Computed values

When YMg2Al6 (P6/mmm) is calculated with DFT (r2SCAN), the reflectance (450 nm) is 73 %, the reflectance (550 nm) is 71 %, the reflectance (633 nm) is 71 % and the reflectance (650 nm) is 71 %. When Ni10GeB3 (Fm-3m) is calculated with DFT (r2SCAN), the reflectance (450 nm) is 45 %, the reflectance (550 nm) is 55 %, the reflectance (633 nm) is 57 % and the reflectance (650 nm) is 57 %. When Ba2NiC2 (P-3m1) is calculated with DFT (r2SCAN), the reflectance (450 nm) is 37 %, the reflectance (550 nm) is 36 %, the reflectance (633 nm) is 34 % and the reflectance (650 nm) is 33 %. We ran DFT (r2SCAN) on Nb4Rh3Ir (Pmmm) and found that its reflectance (450 nm) is 62 %, its reflectance (550 nm) is 62 %, its reflectance (633 nm) is 58 % and its reflectance (650 nm) is 58 %. We ran DFT (r2SCAN) on LaPdAu4 (P-6m2) and found that its reflectance (450 nm) is 49 %, its reflectance (550 nm) is 51 %, its reflectance (633 nm) is 53 % and its reflectance (650 nm) is 53 %. We ran DFT (r2SCAN) on CrMnFe (P3m1) and found that its reflectance (450 nm) is 56 %, its reflectance (550 nm) is 56 %, its reflectance (633 nm) is 57 % and its reflectance (650 nm) is 56 %. When VAs2 (C2/m) is calculated with DFT (r2SCAN), the reflectance (450 nm) is 54 %, the reflectance (550 nm) is 52 %, the reflectance (633 nm) is 51 % and the reflectance (650 nm) is 51 %. When Ba2Sr2Sn15 (R-3m) is calculated with DFT (r2SCAN), the reflectance (450 nm) is 68 %, the reflectance (550 nm) is 69 %, the reflectance (633 nm) is 67 % and the reflectance (650 nm) is 66 %. We ran DFT (r2SCAN) on Yb2Co12P7 (P-6) and found that its reflectance (450 nm) is 49 %, its reflectance (550 nm) is 52 %, its reflectance (633 nm) is 52 % and its reflectance (650 nm) is 53 %. When YScPt2Ga2 (P-3m1) is calculated with DFT (r2SCAN), the reflectance (450 nm) is 41 %, the reflectance (550 nm) is 39 %, the reflectance (633 nm) is 43 % and the reflectance (650 nm) is 45 %. When Ba3Ca12Mg (P4/mmm) is calculated with DFT (r2SCAN), the reflectance (450 nm) is 55 %, the reflectance (550 nm) is 67 %, the reflectance (633 nm) is 71 % and the reflectance (650 nm) is 70 %. We ran DFT (r2SCAN) on Mg2RhGeSi (C2/m) and found that its reflectance (450 nm) is 49 %, its reflectance (550 nm) is 44 %, its reflectance (633 nm) is 49 % and its reflectance (650 nm) is 50 %. We ran DFT (r2SCAN) on Ca2MgPt2In3 (Cm) and found that its reflectance (450 nm) is 52 %, its reflectance (550 nm) is 47 %, its reflectance (633 nm) is 53 % and its reflectance (650 nm) is 56 %. We ran r²SCAN+rVV10 on NiIrSe4 (P2/m) and found that its reflectance (450 nm) is 41 %, its reflectance (550 nm) is 55 %, its reflectance (633 nm) is 58 % and its reflectance (650 nm) is 58 %. We ran DFT (r2SCAN) on BaY4S6 (Cmcm) and found that its reflectance (450 nm) is 15 %, its reflectance (550 nm) is 11 %, its reflectance (633 nm) is 12 % and its reflectance (650 nm) is 12 %. When Y4AlGe3 (Pmm2) is calculated with DFT (r2SCAN), the reflectance (450 nm) is 44 %, the reflectance (550 nm) is 43 %, the reflectance (633 nm) is 40 % and the reflectance (650 nm) is 39 %. We ran DFT (r2SCAN) on Sr2Ni3RhSb4 (P-4m2) and found that its reflectance (450 nm) is 35 %, its reflectance (550 nm) is 42 %, its reflectance (633 nm) is 50 % and its reflectance (650 nm) is 51 %. When Y4As3Te (Pmmm) is calculated with r²SCAN+rVV10, the reflectance (450 nm) is 35 %, the reflectance (550 nm) is 33 %, the reflectance (633 nm) is 30 % and the reflectance (650 nm) is 30 %. When Ni5Zn6 (Immm) is calculated with DFT (r2SCAN), the reflectance (450 nm) is 40 %, the reflectance (550 nm) is 56 %, the reflectance (633 nm) is 63 % and the reflectance (650 nm) is 64 %. We ran DFT (r2SCAN) on MgAg4Ga3 (C2/m) and found that its reflectance (450 nm) is 74 %, its reflectance (550 nm) is 77 %, its reflectance (633 nm) is 82 % and its reflectance (650 nm) is 82 %. We ran DFT (r2SCAN) on SrSn3 (P4mm) and found that its reflectance (450 nm) is 68 %, its reflectance (550 nm) is 65 %, its reflectance (633 nm) is 64 % and its reflectance (650 nm) is 66 %. When Ta2WCo9 (P4/mmm) is calculated with DFT (r2SCAN), the reflectance (450 nm) is 65 %, the reflectance (550 nm) is 64 %, the reflectance (633 nm) is 63 % and the reflectance (650 nm) is 64 %. We ran DFT (r2SCAN) on SrLa2Zn (P4/mmm) and found that its reflectance (450 nm) is 61 %, its reflectance (550 nm) is 55 %, its reflectance (633 nm) is 58 % and its reflectance (650 nm) is 60 %. When BaPdGaSn (R3m) is calculated with DFT (r2SCAN), the reflectance (450 nm) is 37 %, the reflectance (550 nm) is 41 %, the reflectance (633 nm) is 53 % and the reflectance (650 nm) is 52 %.